DFT results

Compound & Case & Method & Remark & Ga-Cl distance at the transition state (a bond that the reaction forms) [Å] & Cl-H distance at the transition state (a bond that the reaction breaks) [Å] & Lower bound on the transition state's imaginary frequency [cm-1] \\
\hline
GaN(0001), with three Cl for every four top Ga atoms & etch step *GaCl + HCl(g) → *GaCl-Cl + H (on 1 N) (HCl splitting its H-Cl bond), at a site where one N atom starts bonded to Ga at 1.93, Ga at 1.94, Ga at 1.95, Ga at 1.98 Å, 1.05 nm² cell & r2SCAN+rVV10 & the polar slab has an unscreened field; the saddle covers only a later part of the step & 2.98 & 1.51 & 921 \\